First-principles data

VNiSi [P-62m] was studied in GGA-PBE (remark: not the ground state), where its electronic DOS in a window of about ±0.2 eV centered on the Fermi energy equals 0.917 states/eV per atom, its near-EF spin polarization equals 19.29 % and its largest single-site spin moment (m_max) equals 0.574 μB.
InB2P3 [R3] (+1% equibiaxial strain in (11-20)) was studied in GGA-PBE, where its length of lattice vector a equals 6.146 Å, its lattice parameter c equals 18.21 Å, its ρ equals 3.865 g/cm3, its mean nearest-neighbor separation equals 2.079 Å, its shortest P–X distance (X in the first shell) equals 1.919 Å and its distance from P to its farthest first-shell neighbor equals 2.537 Å.
Within revPBE, YSc2InN4 [P4mm] (under an applied pressure of 2.5 GPa) is found to have a directionally averaged hole effective mass (harmonic mean) of 0.395 m0.
CoFe [Pm-3m] was studied in GGA-PBEsol, where its near-EF spin polarization equals -64.67 % and its largest single-site spin moment (m_max) equals 2.683 μB. Experiment gives it an ordered moment of 2.9 μB (for Fe, ordered alloy, neutron diffraction and magnetometer).